Calculated properties

reaction ZrCp2Cl* → ZrCp2* + Cl* on Si-terminated ZrSi2(021) (axes c < a < b)
functional: r2SCAN+rVV10//rev-vdW-DF2
remark: this method puts whole depositions too far uphill
reaction energy E_rxn, non-interacting separate adsorbates: -0.53 eV

(2×1)-reconstructed Si(001) slab with the remaining surface sites capped by H atoms, reaction Ga(CH3)2* + H* → GaCH3* + CH4(g) (elimination from an adsorbed fragment; the group's CH3 leaves with the other site's H) at neighbouring atoms of two dimers in one row (Ge-Ga(CH3)2 and Ge-H), periodic cell with a 2.36 nm² cross section
functional: r2SCAN+rVV10
remark: its k-points omit Γ, so the gap may be too wide
ε_HOMO of the starting slab relative to the vacuum level: -5.20 eV
slab ε_LUMO referenced to the vacuum level (before reaction): -3.21 eV
highest occupied level of the slab relative to the vacuum level after the reaction and removal of any gaseous product: -5.22 eV

amorphous In-Zn mixed oxide with a molar In-to-Zn ratio of 1:2, O atom (bonded to 2 In and 2 Zn; 3.14 Å from the defect) at an O vacancy holding one H (charge -1; as H on metal; the missing O was bonded to 1 In and 3 Zn; nearest metals Zn at 1.9 Å, Zn at 2.1 Å, In at 2.3 Å, Zn at 2.4 Å and Zn at 2.8 Å)
functional: HSE06 on r2SCAN geometries
remark: such values missed their lab check; a learned potential made the glass; it may ionize in a larger cell; metals trap two of the electrons, and in HSE06 such forms are almost never as stable as charge +1
NQCC C_Q for ¹⁷O: 2.64 MHz

hexagonal La2O3 [P-3m1], N on O's site next to interstitial H, charge -1, spin 1/2, on the O site with 6 La at a mean 2.73 Å, about C3v symmetry, nucleus: N with 1 H at 1.05 Å and 6 La at 2.67 to 2.83 Å, part of the defect, 1.05 Å from the atom with the most spin
functional: HSE06
remark: this charge is never the stable one
p-orbital spin population in the atom's PAW sphere: 0.018 electrons

carbon [Fd-3m, cubic], Si_C–N_C center, charge 0, spin 1/2, about Cs symmetry, nucleus: N with 2 C at 1.44 Å and 1 Si at 1.65 Å, part of the defect, 2.04 Å from the atom with the most spin
functional: PBEsol on HSE06 geometries
isotropic part of the nitrogen-14 hyperfine tensor: 86.3 MHz
nitrogen-14 anisotropic hyperfine parameter (A∥ − a)/2: 9.66 MHz
atomic spin population (Voronoi partitioning): 0.179 electrons

Si(100)-(2×1), with one Cl on each dimer atom, one impact of a neutral 25 eV Ne atom, incident along the normal, aimed at a point 0.1 Å from the highest Si atom, on a line that passes 0.75 Å from Cl 1.9 Å above the top and 0.10 Å from Si at the top, slab at 0 K
functional: PBEsol on r2SCAN geometries
remark: not checked against measurements; one trajectory, not a mean
net energy change of the relaxed slab plus any departed species at rest, relative to the pristine slab and the free projectile: 6.08 eV

wurtzite GaN with Zn on 8.33% of the cation sites and Hf on 8.33% of the cation sites, (0001) film at +2% biaxial strain, one quasi-random Ga40Zn4Hf4N48 cell
functional: r2SCAN+rVV10
remark: not checked against measurements
static dielectric constant perpendicular to c at fixed strain: 10.75
c-axis static dielectric constant, strain-clamped: 13.32

Sb adatom on bare GaAs(110), unreacted on the surface
functional: PBEsol
remark: the same calculation in r2SCAN+rVV10 missed its lab check
binding energy relative to the free atom (positive = bound): 2.22 eV

hydrogenated a-SiC containing 42 atom % H (Si40C44H60 supercell), one NO molecule, at one supercell's bottleneck, with a closest N–H contact of 1.84 Å and its centre 1.84 Å from the nearest atom of the empty host
functional: r2SCAN on r2SCAN+rVV10 geometries
remark: not checked against measurements; the glass is a bond-switching model; the search can miss sites where the gas takes an electron or reacts; for the intact gas, which may also react with the glass
activation energy of permeability (peak of the lowest-barrier path across the glass, gas-phase reference): 1.59 eV
diffusion energy barrier ΔE_diff (top of the easiest pathway through the glass, with the lowest-energy site as zero): 1.72 eV

gaseous WOCl4(PMe3), name: tetrachlorooxo(trimethylphosphine)tungsten
functional: binary-encounter-Bethe (BEB) theory on G0W0 levels//ωB97X-D3(BJ)
remark: not checked against measurements
Maxwellian electron-impact ionization rate coefficient at Te = 2 eV: 7.5e-16 m³/s
Maxwellian electron-impact ionization rate coefficient at Te = 3 eV: 6.6e-15 m³/s
Maxwellian electron-impact ionization rate coefficient at Te = 5 eV: 4.5e-14 m³/s
Maxwellian electron-impact ionization rate coefficient at Te = 10 eV: 2.4e-13 m³/s

SiC [F-43m], Ta on Si's site at the C core of the 30° Shockley partial, Burgers vector 1/6⟨112⟩, line along ⟨110⟩, glide plane (111), core structure: glide set, with its core atoms paired along the line, one defect per 12.3 Å of line
functional: dielectric-dependent r2SCAN hybrid on r2SCAN geometries
remark: the same calculation in r2SCAN missed its lab check in Si
segregation energy to the dislocation for charge state +1, sign chosen so that positive means attraction: 0.96 eV

MgZnSe2 [P-4m2, tetragonal], Ga_Mg, ordered phase of the alloy
functional: r2SCAN+rVV10
net atomic charge of Ga from Bader analysis, defect charge state +1: 1.12 e

bare (0001)-oriented Ru, band of the twist of CH2 bonded to C and three Ru (mixed with the rock of CH3 bonded to C; 2 modes per cell) at the reacting site after the step ZnEt* → Zn* + Et* (earlier: ZnEt2 dissociates at its bond to Et), lateral cell size 1.0 nm²
functional: r2SCAN+rVV10
remark: the product may have lower forms
weight of the assigned motion in the band: 76 %

hafnon (hafnium silicate), H_i–N_O center, defect charge of +2
functional: r2SCAN
O Bader charge (one atom, 1.7 Å from the defect center): -1.02 e
Si Bader charge (one atom, 2.0 Å from the defect center): 3.16 e
average partial charge from Bader analysis of 2 oxygen atoms 2.3 Å away from the defect center: -1.49 e
Hf Bader charge (one atom, 2.4 Å from the defect center): 2.67 e
O Bader charge (one atom, 2.5 Å from the defect center): -1.49 e
O Bader charge (one atom, 2.6 Å from the defect center): -1.48 e

amorphous oxide with a metal composition of In:Ga:Zn = 1:4:1, O atom (bonded to 2 Ga and 1 Zn; 3.11 Å from the defect) at an O vacancy (charge 0; the missing O was bonded to 1 In, 1 Ga and 1 Zn; nearest metals Ga at 1.5 Å, In at 1.8 Å, Zn at 2.5 Å, Ga at 3.3 Å and Ga at 3.5 Å)
functional: HSE06 on r2SCAN geometries
remark: such values missed their lab check; a learned potential made the glass
NQCC C_Q for ¹⁷O: 5.91 MHz

(001) silicon with a Si2N2O overlayer, Si dangling bond (backed by three Si, a centre of the Pb family) with N in place of the Si near the interface, located in Si, interface 1 at a distance of 0.9 Å
functional: HSE06
remark: one site in one model; a metastable level; the defect moves or rebonds away from this site; a nearby site is lower; a lower state of another sort isn't counted; this method missed its lab check
+2/+1 trap level above the silicon valence band edge: 0.95 eV

Ni2Al3 [P-3m1, trigonal], vacancy-assisted ruthenium migration, Ni-site substitutional–vacancy pair, vacancy also on the Ni site
functional: RPBE on r2SCAN geometries
remark: the same calculation in r2SCAN missed its lab check; the whole cell distorts, so it may depend on the cell's size
diffusion activation energy at constant vacancy concentration: 2.38 eV

clean Ir(100) surface after uptake of 0.9 I atoms/nm², reaction HI(g) → I(surface) + 1/2 H2(g), lateral cell area of 1.18 nm²
functional: RPBE//r2SCAN+rVV10
remark: r2SCAN+rVV10 missed its lab check
average reaction energy from zero to this coverage: -1.76 eV

OH-covered monoclinic HfO2(-111) (2.3 terminal OH nm⁻², 2.3 bridging OH nm⁻²), band of the Hf-O stretch of O bonded to Hf and Si (mixed with the antisymmetric Hf-O stretch of O bonded to three Hf and Si; one mode per cell) at the reacting site after the step O-H* + SiCl4 → O-SiCl3* + HCl, lateral cell size 1.3 nm²
functional: rev-vdW-DF2
remark: the product may have lower forms
average interatomic distance in the bonds that stretch: 2.068 Å

bare W(110), Cl atom (in Cl3Si; bonded to Si) of the adsorbed product of the step SiCl4 → SiCl3* + Cl*, coverage 0.88 per nm²
functional: RPBE ΔSCF on r2SCAN+rVV10 geometries
remark: not checked against measurements; the product may have lower forms; a charge-transfer final state, so the main line may lie higher
BE(Cl 2p3/2) + Φ(adsorbate-free surface) − BE(Cl 2p3/2, Cl bonded to Si in SiCl4 gas): -2.86 eV

polar orthorhombic (Pca21) Hf0.25Zr0.75O2 with La on 12.5% of the cation sites and compensating vacancies on 3.12% of the O sites, zero stress, one Zr21Hf7La4O62 special quasirandom structure (SQS)
functional: HSE06 on r2SCAN+rVV10 geometries
remark: not checked against measurements; the polar phase is strongly distorted
theoretical bandgap energy (counting any defect levels): 5.16 eV

ordinary Al–O bond near the interface between the SiO2 film and the polar surfaces of Al0.25Ga0.75N, 0.1 Å into the amorphous SiO2 from interface 1, the metal face, (0001), of Al0.25Ga0.75N against SiO2, total charge 0, reaction: Al-O + H2 → Al-H + H-O
functional: r2SCAN
remark: one path at one site in one model; the reactants have a lower arrangement; not checked against measurements
Ea,fwd: 0.59 eV
reaction energy, ΔE: 0.54 eV

wurtzite aluminum nitride, V_Al–Y_Al center, charge 0, spin 3/2, about Cs symmetry, nucleus: Al with 4 N at 1.87 to 1.88 Å, 1.88 Å from the atom with the most spin, mean of 2 alike
functional: HSE06
remark: the isotropic part lacks core polarization
a_iso(²⁷Al): -9.47 MHz
axial part b of the aluminum-27 hyperfine interaction (A∥ = A_iso + 2b): 0.39 MHz

Sb adsorbed on free-standing monolayer 1T-ZrS2
functional: r2SCAN+rVV10
remark: not checked against measurements
binding energy of the free neutral atom to the sheet (positive if bound): 0.84 eV